DFT results

[HSE06-D3(BJ)//r2SCAN+rVV10] bare α-Al2O3(0001), reaction AlCl3(PMe3)* + 3 H* (on O) → Al vacancy holding 3 H + AlCl3(PMe3)(g) at a top Al atom (originally bonded to 3 O), 1.37 nm² cell (remark: not checked against measurements; a state may be metastable): etch product desorption energy = 3.24 eV
[HSE06-D3(BJ)//r2SCAN+rVV10] α-phase AlF3(11-20), reaction Al(CH3)2* + F* → Al vacancy + AlF(CH3)2(g) at a top Al atom (originally bonded to 5 F), 1.39 nm² cell (remark: not checked against measurements; a state may be metastable): etch product desorption energy = 2.42 eV
[RPBE//r2SCAN+rVV10] LaCl3(10-10) surface, reaction La(hfac)2* + Cl* → La vacancy + LaCl(hfac)2(g) at a top La atom (originally bonded to 8 Cl), 1.96 nm² cell (remark: not checked against measurements): etch product desorption energy = 0.23 eV
[r2SCAN+rVV10] fluorinated β-Ga2O3(010), with 11.6 F per nm², reaction Ga(NH3)* + 3 F* → Ga vacancy + GaF3(NH3)(g) at a top Ga atom (originally bonded to 3 F and 2 O), 1.37 nm² cell (remark: not checked against measurements; the surface is metastable, as it has a lower form): etch product desorption energy = 5.44 eV
[HSE06-D3(BJ)//r2SCAN+rVV10] fluorinated (10-10)-oriented wurtzite ZnO, fluorine areal density 11.9×10¹⁴ cm⁻², reaction Zn(TMEDA)* + 2 F* → Zn vacancy + ZnF2(TMEDA)(g) (TMEDA = tetramethylethylenediamine) at a top Zn atom (originally bonded to 4 F and 1 O), 1.34 nm² cell (remark: not checked against measurements; a state may be metastable; the surface is metastable, as it has a lower form): etch product desorption energy = 2.62 eV
[rev-vdW-DF2//r2SCAN+rVV10] In2O3(111) (bixbyite, Ia-3, fluorinated surface, 3.4 F/nm²), reaction InH2* + F* → In vacancy + InH2F(g) at a top In atom (originally bonded to 3 O and 3 F), 1.78 nm² cell (remark: not checked against measurements; a state may be metastable): etch product desorption energy = 3.12 eV
[RPBE//r2SCAN+rVV10] Cl-terminated m-HfO2(-111) (9.2 Cl nm⁻²), reaction HfH2* + 2 Cl* → Hf vacancy + HfH2Cl2(g) at a top Hf atom (originally bonded to 4 O and 3 Cl), 1.31 nm² cell (remark: not checked against measurements; includes the strain of a crowded layer; may include a rearrangement of the surface): etch product desorption energy = 1.92 eV
[r2SCAN+rVV10] CoCl2(10-14) with a single extra CoCl2 formula unit, reaction Co(TMEDA)* + 2 Cl* → CoCl2(TMEDA)(g) (TMEDA = tetramethylethylenediamine) at the added Co atom (originally bonded to 4 Cl), 1.49 nm² cell (remark: not checked against measurements): etch product desorption energy = 1.77 eV
[r2SCAN+rVV10] HfF4(100), reaction HfI2* + 2 F* → Hf vacancy + HfF2I2(g) at a top Hf atom (originally bonded to 6 F), 1.52 nm² cell (remark: not checked against measurements; a state may be metastable): etch product desorption energy = 3.43 eV
[rev-vdW-DF2//r2SCAN+rVV10] HfF4(100), reaction HfH* + 3 F* → Hf vacancy + HfHF3(g) at a top Hf atom (originally bonded to 6 F), 1.52 nm² cell (remark: not checked against measurements): etch product desorption energy = 2.59 eV
[HSE06-D3(BJ)//r2SCAN+rVV10] GaF3(01-12), fivefold site, reaction GaCl2* + F* → Ga vacancy + GaFCl2(g) at a top Ga atom (originally bonded to 5 F), 2.01 nm² cell (remark: not checked against measurements; a state may be metastable): etch product desorption energy = 3.25 eV
[rev-vdW-DF2//r2SCAN+rVV10] amorphous ZrF4, reaction Zr(acac)* + 3 F* → Zr vacancy + ZrF3(acac)(g) at a top Zr atom (originally bonded to 6 F), 1.39 nm² cell (remark: not checked against measurements; one site of one small amorphous model): etch product desorption energy = 2.78 eV